First-principles data

* pristine (-111) facet of m-ZrO2, surface Zr atom (bonded to 6 O, and to F of the adsorbate; 1.4 Å below the adsorbate-free surface's top heavy atom; one of 2 alike) beside intact adsorbed SiF4, surface concentration Γ = 0.75 nm⁻²: HSE06 ΔSCF on r²SCAN+rVV10 geometries (remark: its lab check passed, but had no case like this; its calibration, in a metal, may not carry over; at best metastable, as a reacted form is lower; less sure for a transition metal in a compound) Zr 3d5/2 core ionization energy (relative to the vacuum level of the surface with no adsorbate, calibrated using one experimental peak) 186.96 eV